[r2SCAN] SnSi3 in P3m1, #156: lattice parameter a = 4.027 Å, lattice constant c = 6.682 Å